Calculated properties

When orthorhombic La3AlO6 (Cmc21) is calculated with r2SCAN+U, at the ground state's structure, the estimated depth of the Ce³⁺ 5d level below the conduction band edge is 0.50 eV.

We ran r2SCAN+U, at the ground state's structure on monoclinic NaBa4Y3H6O6 (P21/c) and found that its estimated depth of the Ce³⁺ 5d level below the conduction band edge is 1.11 eV.

When SrHf(BO3)2 (R-3) is calculated with r2SCAN+U, at the ground state's structure, the estimated depth of the Ce³⁺ 5d level below the conduction band edge is 1.58 eV.

When Sr3SiO5 (P4/ncc) is calculated with r2SCAN+U, at the ground state's structure, the estimated depth of the Ce³⁺ 5d level below the conduction band edge is 1.38 eV.